Calculated properties

Within r²SCAN, Ti-substituted Pbca HfO2 (antipolar orthorhombic), Ti/(all cations) = 6.25% (epitaxially strained to the (111) plane of the polar phase at 0% biaxial strain, in its own lowest-energy orientation, single Hf30Ti2O64 SQS) (remark: not checked against measurements) is found to have a theoretical electronic band gap (counting any defect levels) of 3.36 eV.
ScRu3C (space group Pm-3m) (averaged over orientations, single crystal with fully diffuse surfaces) was studied in r2SCAN + a Boltzmann size-effect model (remark: not checked against measurements; its bulk resistivity comes from a calculation that missed its lab check), where its electrical resistivity as a 5 nm thin film at 295 K equals 26.0 μΩ cm, its electrical resistivity as a 10 nm thin film at 295 K equals 19.7 μΩ cm, its electrical resistivity as a 20 nm thin film at 295 K equals 16.3 μΩ cm and its electrical resistivity as a 50 nm thin film at 295 K equals 14.2 μΩ cm.
an isolated Se⁰–Mo⁰ atom pair (pair energy minus the sum of the isolated-atom energies, lowest state found) was studied in scalar-relativistic r2SCAN (remark: not checked against measurements), where its pair potential V(r) at r = 0.3 Å equals 8980.5 eV, its pair potential V(r) at r = 0.35 Å equals 6002.9 eV, its pair potential V(r) at r = 0.4 Å equals 4173.7 eV, its pair potential V(r) at r = 0.45 Å equals 3028.8 eV, its pair potential V(r) at r = 0.5 Å equals 2198.4 eV and its pair potential V(r) at r = 0.6 Å equals 1164.6 eV.
Ge on Ga's site at the antiphase boundary on (110) in cubic gallium antimonide (GaSb) (space group F-43m) (defect charge of +1) was studied in PBEsol on rescaled r2SCAN geometries (VASP) (remark: not checked against measurements), where its segregation energy at the site closest to the fault plane (negative = bound) equals -0.232 eV.
The reaction [C5H14NSi]* + HfI4 → I* + [C5H14NSi]HfI3* at a full inhibitor layer of (dimethylamino)trimethylsilane (bound by SiMe3(NMe2) → SiC5H14N* + ½ H2; 1.9 per nm²) on bare Ru(0001) (1.57 nm² cell, gas at 10 Pa) was studied in transition-state theory on optB88-vdW//r2SCAN+rVV10 (remark: not checked against measurements; an unconfirmed saddle; the product can fall back, so it assumes a further step that takes 1 s; with estimated vibrations), where its log10 of the net turnover frequency in s⁻¹ at 150 °C, neglecting competing reactions equals -5.3, its log10 of the net turnover frequency in s⁻¹ at 250 °C, neglecting competing reactions equals -7.0 and its log10 of the net turnover frequency in s⁻¹ at 350 °C, neglecting competing reactions equals -8.1.
Within r2SCAN+rVV10, ZrO2 in the tetragonal P42/nmc structure with La replacing 6.25% of the cations, charge-balanced by vacancies on 1.56% of the O sites (epitaxially strained to the (111) plane of the polar phase at -2% biaxial strain, in its own lowest-energy orientation, single Zr30La2O63 SQS) (remark: this method missed its lab check; functionals disagree widely) is found to have an average low-frequency dielectric constant at constant strain of 93.4, a static permittivity normal to the film at fixed strain, with its fourfold axis at about 55° to the film's normal of 158.3, a smallest principal static relative permittivity, strain-clamped of 20.9, an intermediate principal static dielectric constant at constant strain of 41.0 and a maximum principal static dielectric constant, strain-clamped of 218.2.
Within r2SCAN+rVV10//rev-vdW-DF2, the reaction HCOOH* → COOH* + H* on Mo(110) precovered with 7.1 F per nm² (1.12 nm² cell) (remark: the same calculation in rev-vdW-DF2 missed its lab check on clean surfaces' barriers; the layer rearranges into a higher form than its reference, and a lower one may exist; the barrier may be too high, as the path starts above the reactants' lowest state) is found to have an activation energy from the adsorbed reactant of 0.49 eV.
A C atom (bonded to 3 H and C; one of 3 alike) of intact adsorbed GaEt3 on bare Cu(111) (coverage 1.14 per nm²) was studied in r2SCAN on r2SCAN+rVV10 geometries, where its Bader charge on C in the ground state equals 0.03 e, its Bader charge on C in the core-hole state, including the charge of the hole equals -1.09 e and its screening electrons gained by the adsorbate with the core hole (Bader count, which overstates charge transfer) equals 0.45.